tetragonal Ba2Ca2Sb2S [I4/mmm], antimony-121 Mössbauer spectra | r²SCAN+rVV10 | isomer shift against InSb (Sb) 1.30 mm/s | quadrupole coupling (Sb) 1.84 mm/s | field gradient Vzz (Sb) -4.21 ×10²¹ V/m² | field gradient's asymmetry (Sb) 0.00
monoclinic ordered CdSnSb0.5P1.5 [C2], antimony-121 Mössbauer spectra | r²SCAN+rVV10 | isomer shift against InSb (Sb) 0.06 mm/s | quadrupole coupling (Sb) 11.67 mm/s | field gradient Vzz (Sb) -26.6 ×10²¹ V/m² | field gradient's asymmetry (Sb) 0.65
orthorhombic MgAg7Zn2Sb2 [Cmmm], antimony-121 Mössbauer spectra | r2SCAN | isomer shift against InSb (Sb) -0.89 mm/s | quadrupole coupling (Sb) 1.79 mm/s | field gradient Vzz (Sb) -4.08 ×10²¹ V/m² | field gradient's asymmetry (Sb) 0.28
LaMg2Sb2 [P-3m1], 121Sb Mössbauer spectrum | r²SCAN+rVV10 | isomer shift against InSb (Sb) 1.62 mm/s | quadrupole coupling (Sb) 0.41 mm/s | field gradient Vzz (Sb) -0.95 ×10²¹ V/m² | field gradient's asymmetry (Sb) 0.00
tetragonal Pd9Sb2Te [P4/mmm], antimony-121 Mössbauer spectra | r2SCAN | isomer shift against InSb (Sb) 0.67 mm/s | quadrupole coupling (Sb) 1.09 mm/s | field gradient Vzz (Sb) -2.48 ×10²¹ V/m² | field gradient's asymmetry (Sb) 0.00
LaMg3Sb3 [R-3], 121Sb Mössbauer spectrum | r²SCAN+rVV10 | isomer shift against InSb (Sb) 1.26 mm/s | quadrupole coupling (Sb) 1.80 mm/s | field gradient Vzz (Sb) -4.11 ×10²¹ V/m² | field gradient's asymmetry (Sb) 0.80
tetragonal BiCoSbO6 [P4_2nm], antimony-121 Mössbauer spectra | r2SCAN | isomer shift against InSb (Sb) 7.63 mm/s | quadrupole coupling (Sb) 2.18 mm/s | field gradient Vzz (Sb) -4.96 ×10²¹ V/m² | field gradient's asymmetry (Sb) 0.53
tetragonal Ba2Au4Ge3Sb [P-4m2], antimony-121 Mössbauer spectra | r2SCAN | isomer shift against InSb (Sb) -1.14 mm/s | quadrupole coupling (Sb) 5.94 mm/s | field gradient Vzz (Sb) -13.5 ×10²¹ V/m² | field gradient's asymmetry (Sb) 0.00
Fr3AmSb2O6 [P-3m1], 121Sb Mössbauer spectrum | r2SCAN | isomer shift against InSb (Sb) 0.41 mm/s | quadrupole coupling (Sb) 12.22 mm/s | field gradient Vzz (Sb) -27.9 ×10²¹ V/m² | field gradient's asymmetry (Sb) 0.00
LiPb2SbSe4 [Imma], 121Sb Mössbauer spectrum | r²SCAN+rVV10 | isomer shift against InSb (Sb) -7.27 mm/s | quadrupole coupling (Sb) 2.98 mm/s | field gradient Vzz (Sb) -6.79 ×10²¹ V/m² | field gradient's asymmetry (Sb) 0.08
orthorhombic ordered SbTe0.5Se2.5 [Cmcm], antimony-121 Mössbauer spectra | r²SCAN+rVV10 | isomer shift against InSb (Sb) -6.04 mm/s | quadrupole coupling (Sb) 2.64 mm/s | field gradient Vzz (Sb) -6.03 ×10²¹ V/m² | field gradient's asymmetry (Sb) 0.01
tetragonal Pd5AuSb [P4/mmm], antimony-121 Mössbauer spectra | r2SCAN | isomer shift against InSb (Sb) 1.74 mm/s | quadrupole coupling (Sb) 2.39 mm/s | field gradient Vzz (Sb) -5.45 ×10²¹ V/m² | field gradient's asymmetry (Sb) 0.00